DFT results

Calculations on interstitial hydrogen in amorphous indium gallium magnesium oxide (In:Ga:Mg = 1:1:1) (154-atom sample no. 6) with HISS (remark: a learned potential made the glass; the activation energy is too high, to judge by measurements on In-Ga-Zn oxides) yield a long-range migration barrier from the deepest site (charge +1) of 1.30 eV.